rev-vdW-DF2//r²SCAN+rVV10 predicts that NH3 on the (0001) surface of low quartz, α-SiO2, with 9.7 F per nm² (associative (non-dissociative) adsorption at 0.70 nm⁻²) (remark: not checked against measurements) has an adsorption energy (negative if bound) of -0.60 eV.

r²SCAN+rVV10 gives trimethyl(pyrrolidino)silane adsorbed on hydroxylated monoclinic HfO2(-111), with 2.3 terminal OH and 2.3 bridging OH per nm² (coverage 0.76 per nm², intact) (remark: not checked against measurements) an adsorption energy (negative if bound) of -1.37 eV.

r²SCAN+rVV10//rev-vdW-DF2 predicts that RhCl(CO)2 adsorbed on Rh(111) with an Cl precoverage of 6.0 nm⁻² (A = 1.01 nm²) (remark: the same calculation in rev-vdW-DF2 missed its lab check on clean surfaces; an adsorbed state may be short-lived; the slab's lower magnetic state isn't used) has an adsorption energy E_ads (negative = bound) of -2.61 eV and a change in adsorption energy relative to the clean surface (positive = weaker binding) of 1.52 eV.

optB88-vdW//rev-vdW-DF2 predicts that CH3OH adsorbed on Ir(111) with an F precoverage of 13.6 nm⁻² (A = 1.03 nm²) (remark: the same calculation in rev-vdW-DF2 missed its lab check on clean surfaces) has an adsorption energy E_ads (negative = bound) of -2.05 eV and a change in adsorption energy relative to the clean surface (positive = weaker binding) of -1.32 eV.